Simulation summary

## bare (110) face of tungsten, reaction Mo(CO)6 → Mo(CO)5* + CO* at a full inhibitor layer of thiophene (bound by thiophene → C4H4S*; 2.7 per nm²), surface cell area 1.48 nm², p = 10 Pa
transition-state theory on optB88-vdW//r2SCAN+rVV10 results
remark: not checked against measurements; from a constrained structure, not a true saddle; the top may be a constrained point on the way into the layer; with estimated vibrations
log10 of the forward rate constant from the adsorbed state (s⁻¹) at 250 °C: 2.5